Calculated properties

| Crystal | Symmetry | System | Functional | Remark | Result |
|---|---|---|---|---|---|
| CsSrH₂F | P4/mmm | on the lattice of CsCaH2F | DFT (LDA) | - | one-third of the trace of the high-frequency dielectric tensor 3.341; isotropically averaged refractive index n(λ → ∞) 1.828; optical birefringence (extraordinary minus ordinary) -0.002 |
| V₅Au | Cmmm | - | HISS | - | V/N 13.5 Å^3/atom |
| Ba₁₀InGa | I4/mmm | - | DFT-HSE06 | - | formation energy per atom -0.12 eV atom⁻¹ |
| strontium monoaluminate | P6₃22 | - | MS2 | - | conduction-band effective mass 0.44 m₀ |
| AgCuZnSiSe₄ | I4̄ | +1% biaxial strain in the (100) plane, other dimensions held | DFT-HSE06 | - | calculated min. direct gap 1.380 eV; strain-induced change in total energy 1.855 meV per atom; mean in-plane normal stress in the tension-positive convention 1.253 GPa |
| BaSrF₂Br₂ | P4mm | - | DFT-HSE06 | - | calculated bandgap 6.13 eV |
| Rb₂TiCl₄Br₂ | I4/mmm | - | r²SCAN+rVV10 | doubtful | conduction-band effective mass 2.15 m₀ |
| PtAg2CuAl4 | P3m1 | - | vdW-DF-C09 | - | formation energy per atom -0.33 eV atom⁻¹ |
| InAl₃As₄ | P4̄3m | +1.6% uniaxial strain along [001] | DFT-PBEsol | - | calculated bandgap 1.23 eV |
| LaScO₂ | R3̄m | - | DFT-r2SCAN | without LO-TO splitting | maximum zone-center phonon frequency (no LO-TO splitting) 608 1/cm |
| WRuIr₂ | Ama2 | - | r²SCAN+D3(BJ)-ATM | - | formation energy per atom -0.34 eV atom⁻¹ |
| Zn₂SnPbSb₄ | I4̄ | at 6 GPa | r²SCAN+SOC | - | V/N 29.0 Å^3/atom |